SiO2 (amorphous, densified), one CO molecule by transition-state theory on r²SCAN on r²SCAN+rVV10 geometries (remark: not checked against measurements; the glass is a bond-switching model; uncertain by an order of magnitude or more; a real film may be far more permeable) -> log10 permeability in mol/(m s Pa) at 25 °C (dilute-gas limit, median of 5 cells) -53.4, log10 permeability in mol/(m s Pa) at 200 °C (dilute-gas limit, median of 5 cells) -39.6, log10 permeability in mol/(m s Pa) at 400 °C (dilute-gas limit, median of 5 cells) -32.5, log10 permeability in mol/(m s Pa) at 900 °C (dilute-gas limit, median of 5 cells) -25.2
organosilicate glass (SiCOH) with two methyl groups to three Si (modelled as Si27C18O45H54), one triplet O2 molecule, at one cell's bottleneck, centred 1.87 Å from the nearest atom of the undisturbed glass, closest contact O to H 2.54 Å by transition-state theory on r²SCAN+rVV10 (remark: not checked against measurements; the glass is a bond-switching model; the search can miss sites where the gas takes an electron or reacts; what the saddle joins is unconfirmed; uncertain by an order of magnitude or more; a real film may be far more permeable) -> log_10 of the 25 °C dilute-gas permeability through that cell, expressed in mol s⁻¹ m⁻¹ Pa⁻¹ -13.3, log_10 of the 200 °C dilute-gas permeability through that cell, expressed in mol s⁻¹ m⁻¹ Pa⁻¹ -13.5, log_10 of the 400 °C dilute-gas permeability through that cell, expressed in mol s⁻¹ m⁻¹ Pa⁻¹ -13.5
phosphosilicate glass (P/Si molar ratio 0.125, simulated as Si32P4O74), one CO2 molecule by transition-state theory on r²SCAN+rVV10 (remark: not checked against measurements; the glass is a bond-switching model; uncertain by an order of magnitude or more; a real film may be far more permeable; in some cells what the saddle joins is unconfirmed, or the barrier is only a lower bound for its path) -> log10 permeability in mol/(m s Pa) at 200 °C (dilute-gas limit, median of 5 cells) -23.4, log10 permeability in mol/(m s Pa) at 400 °C (dilute-gas limit, median of 5 cells) -21.1, log10 permeability in mol/(m s Pa) at 900 °C (dilute-gas limit, median of 5 cells) -18.7
hydrogen-free silicon oxycarbide glass with 9 atomic percent carbon (simulated as Si42C10O64), one Ar atom by transition-state theory on rev-vdW-DF2 on r²SCAN+rVV10 geometries (remark: not checked against measurements; the glass is a bond-switching model; uncertain by an order of magnitude or more; a real film may be far more permeable; in some cells the top is approximate, as no saddle converged) -> log10 permeability in mol/(m s Pa) at 200 °C (dilute-gas limit, median of 5 cells) -25.7, log10 permeability in mol/(m s Pa) at 400 °C (dilute-gas limit, median of 5 cells) -22.2, log10 permeability in mol/(m s Pa) at 900 °C (dilute-gas limit, median of 5 cells) -18.7
amorphous carbon-doped silicon oxide (SiCOH) with a methyl/Si molar ratio of one third (represented by Si30C10O55H30), one N2 molecule, at one cell's bottleneck, centred 0.53 Å from the nearest atom of the undisturbed glass, closest contact N to H 2.46 Å by transition-state theory on r²SCAN+rVV10 (remark: not checked against measurements; the glass is a bond-switching model; uncertain by an order of magnitude or more; a real film may be far more permeable) -> log_10 of the 25 °C dilute-gas permeability through that cell, expressed in mol s⁻¹ m⁻¹ Pa⁻¹ -24.9, log_10 of the 200 °C dilute-gas permeability through that cell, expressed in mol s⁻¹ m⁻¹ Pa⁻¹ -21.1, log_10 of the 400 °C dilute-gas permeability through that cell, expressed in mol s⁻¹ m⁻¹ Pa⁻¹ -19.1